Calculated properties

HfO2 (hafnium oxide) (space group Pca21), nearest-neighbor V_O–Y_Hf pair, charge +2, spin 1/2, on the O site with 3 Hf at a mean 2.10 Å, about C1 symmetry, nucleus: Hf with 7 O at 2.05 to 2.21 Å, 2.13 Å from the atom with the most spin / DD-PBE0 on HSE06 geometries (remark: the electron may be partly the host's own) / spin density integrated over the atom's Voronoi cell -0.019 electrons
wurtzite aluminum nitride (space group P63mc), nearest-neighbor Y_Al–Ca_Al pair, charge +1, spin 1, about Cs symmetry, nucleus: Y with 5 N at 2.13 to 2.96 Å, part of the defect, 4.67 Å from the atom with the most spin / HSE06 / spin density integrated over the atom's Voronoi cell 0.000 electrons / PAW-sphere p spin population of the atom 0.001 electrons
diamond cubic silicon (space group Fd-3m), nearest-neighbor Na_i–Au_Si pair, charge -1, spin 1/2, about C1 symmetry, nucleus: Si with 4 Si at 2.33 to 2.36 Å, 5.94 Å from the atom with the most spin / HSE06 / spin density integrated over the atom's Voronoi cell 0.028 electrons / integrated s spin density inside the atomic PAW sphere 0.003 electrons / PAW-sphere p spin population of the atom 0.010 electrons / d-orbital spin population in the atom's PAW sphere 0.001 electrons
4H-silicon carbide, nearest-neighbor Si_C–Si_C pair, 4H polytype, charge +1, spin 1/2, on the hexagonal site of C and the hexagonal site of C, about Cs symmetry, nucleus: Si with 4 C at 1.86 to 1.89 Å, 3.75 Å from the atom with the most spin, mean of 2 alike / HSE06 / spin density integrated over the atom's Voronoi cell 0.004 electrons / PAW-sphere p spin population of the atom 0.001 electrons / d-orbital spin population in the atom's PAW sphere 0.002 electrons